Simulation summary

* the transition state of the gas-phase silylation VOCl3 + SiH2Cl2 → VO(SiHCl2)Cl2 + HCl, singlet path: ωB97X-D3(BJ) absolute frequency of the imaginary mode 427 cm⁻¹, length of the extra vanadium-hydrogen bond connecting the two reaction partners 1.94 angstrom, bond order (Mayer) of the additional V···H bonding interaction between the reactants 0.18, length of the extra chlorine-silicon bond connecting the two reaction partners 2.77 angstrom, bond order (Mayer) of the additional Cl···Si bonding interaction between the reactants 0.19, Hirshfeld group charge Q of the atoms originating from the first reactant -0.07 e
* the first transition state in the aqueous cleavage of the Sn-O bond of Sn(OH)3-OZn(OH)(H2O)2 (a cluster model of an oxide of In, Ga, Zn or Sn, such as IGZO or ITO) by HF2⁻, 3 further explicit waters, etchant at 1 mol/L, a path on which the metal first binds the new group; at this point: Sn-F forms: B3LYP-D4/C-PCM imaginary-mode frequency ν<sub>i</sub> (magnitude) 84 cm⁻¹
* transition state of the gas-phase addition Mo((CH3)3CN)2Cl2 + N2H4 → Mo((CH3)3CNH)((CH3)3CN)(NH2NH)Cl2, on the singlet potential energy surface: ωB97X-V absolute frequency of the imaginary mode 1589 cm⁻¹, Hirshfeld group charge Q of the atoms originating from the first reactant -0.15 e
* first saddle point along the Ti–O bond-breaking path for Ti(OH)<sub>3</sub>-OTi(OH)<sub>3</sub> (TiO<sub>2</sub> cluster model) + Cl⁻ in water, 3 further explicit waters, etchant at 1 mol/L, a path on which the metal first binds the new group; at this point: Ti-Cl forms: B3LYP-D4/C-PCM imaginary-mode frequency ν<sub>i</sub> (magnitude) 76 cm⁻¹
* transition state for the gas-phase ligand-exchange reaction MoO<sub>2</sub>Cl<sub>2</sub> + In(CH<sub>3</sub>)<sub>3</sub> → MoO<sub>2</sub>(CH<sub>3</sub>)Cl + In(CH<sub>3</sub>)<sub>2</sub>Cl, on the singlet potential energy surface: ωB97X-D3(BJ) absolute frequency of the imaginary mode 120 cm⁻¹, length of the extra oxygen-indium bond connecting the two reaction partners 2.39 angstrom, bond order (Mayer) of the additional O···In bonding interaction between the reactants 0.13, Hirshfeld group charge Q of the atoms originating from the first reactant 0.03 e
* transition state of the gas-phase abstraction Ru(cod)(CO)3 + O → Ru(cyclo[CH2CH2CHCHCH2CHCHCH])(CO)3 + OH, triplet path; cod: 1,5-cyclooctadiene: ωB97X-D3(BJ) absolute frequency of the imaginary mode 1860 cm⁻¹, length of the extra ruthenium-oxygen bond connecting the two reaction partners 2.04 angstrom, bond order (Mayer) of the additional Ru···O bonding interaction between the reactants 0.73, Hirshfeld group charge Q of the atoms originating from the first reactant 0.36 e, total spin population on the atoms of the first reactant 1.39
* Ta(CH<sub>3</sub>O)<sub>4</sub>(NH<sub>2</sub>) + NH<sub>3</sub> → Ta(CH<sub>3</sub>O)<sub>3</sub>(NH<sub>2</sub>)<sub>2</sub> + CH<sub>3</sub>OH protolysis transition state in the gas phase, on the singlet potential energy surface: ωB97X-D3(BJ) absolute frequency of the imaginary mode 866 cm⁻¹, Hirshfeld group charge Q of the atoms originating from the first reactant -0.01 e
* transition state of the gas-phase protolysis WO2Cl2 + CH3CH(CH3)OH → WO2(CH3CH(CH3)O)Cl + HCl, on the singlet potential energy surface: ωB97X-D3(BJ) absolute frequency of the imaginary mode 670 cm⁻¹, Hirshfeld group charge Q of the atoms originating from the first reactant -0.14 e